First-principles data

At the rev-vdW-DF2 level, B2 on the Ni/Si-terminated (111) surface of NiSi shows a net Bader charge of the adsorbate of -1.85 e, an adsorbate-induced work function change, one adsorbate per 1.16 nm² of 0.05 eV and a highest-frequency harmonic mode of the adsorbate of 1006 cm-1. At the DFT-r2SCAN level, polar orthorhombic (Pca21) ZrO2 with uncompensated vacancies on 3.12% of the O sites ((111) film at -2% biaxial strain, Zr32O62 cell, single domain, axis 1 the long one and 3 along the polarization as counted from fluorite) (remark: not checked against measurements) shows an effective piezoelectric coefficient d$_{33}$,f of a clamped film along the film normal of -3.41 pm/V. According to DFT-r2SCAN, $\mathrm{V_{Cu}}$-mediated $\mathrm{Ag_{Cu}}$ diffusion in Cu (path: the lowest for long-range travel) (remark: the same calculation in PBEsol missed its lab check) has a lowest principal value of the migration dipole tensor, P$_{saddle}$ − ⟨P$_{ground}$⟩ with the ground state averaged over its orientations (positive when it dilates the lattice) of -1.2 eV, a ΔP$_2$ (ΔP$_1$ ≤ ΔP$_2$ ≤ ΔP$_3$), principal values of the saddle-point elastic dipole minus the orientation-averaged ground-state dipole, positive = expansive of 0.6 eV and a largest principal value of the saddle-point elastic dipole tensor relative to the orientationally averaged ground-state dipole tensor (positive for lattice expansion) of 5.9 eV. According to DFT-r2SCAN, an O atom (neighbours Ga at 1.82 Å (which has 4 O), Ga at 1.83 Å (3 O), Zn at 2.19 Å (4 O); 1.87 Å from the defect) at an O vacancy holding one H (charge 0; as H on metal; the missing O was bonded to 1 Ga and 2 Zn; nearest metals Zn at 1.5 Å, Zn at 2.1 Å, Ga at 2.7 Å, Ga at 3.0 Å and Ga at 3.4 Å) in amorphous oxide of Ga and Zn in the atomic ratio 1:1 (remark: a learned potential made the glass; this form is never the stable one in HSE06) has a N$_s$↑ − N$_s$↓ in the atom's PAW sphere of 0.005 electrons and an α minus β p-electron population in the atom's PAW sphere of 0.064 electrons. At the r2SCAN+rVV10 level, the reaction MoCl5 → MoCl4* + Cl* at a full inhibitor layer of isopropanol (bound by iPrOH + OH* → C3H7O* + H2O; 3.6 per nm²), less one molecule per cell, on a-Al$_2$O$_3$ (7.2 OH/nm²) (slab cell with a surface area of 1.11 nm²) (remark: not checked against measurements; a product has no bond to the surface, and might desorb; a surface atom is drawn up, over an unknown barrier; one patch of a glass that a learned potential made; other bonds change too; the slab has a lower form) shows a ΔE$_r$ for forming the adsorbed products from the non-interacting reactants of -1.88 eV. According to DFT-PBEsol, rutile TiO$_2$ ((111) epilayer at 25% of the lattice-matching strain for SnO$_2$, SG C2) (remark: not checked against measurements; its symmetry isn't settled) has a strain-induced energy change ΔE from the zero-stress state of 11.4 meV per formula unit, an average in-plane stress σ$_{avg}$ (> 0 for tension) of 4.3 GPa, an in-plane strain ε$_a$ imposed through the basal lattice constant (tensile > 0) of 0.96 % and an in-plane misfit strain from the c lattice constant (tensile positive) of 2.32 %. According to CCSD(T)//ωB97X-D3(BJ), the gas-phase electron-impact dissociative ionization InClBr$_2$ + e⁻ → Br⁺ + InClBr + 2e⁻ (remark: not checked against measurements) has a thermodynamic threshold (T = 0 K) of 14.84 eV. At the a collision-limit estimate on PBE0-D3(BJ) level, the gas-phase reaction Zr(MeCp)2Me(OMe) → Zr(MeCp)2(OMe) + Me (remark: not checked against measurements) shows a log10 k$_∞$ (s⁻¹), upper bound, 200 °C of -7.7, a log10 k$_∞$ (s⁻¹), upper bound, 300 °C of -3.2 and a log10 k$_∞$ (s⁻¹), upper bound, 400 °C of 0.0.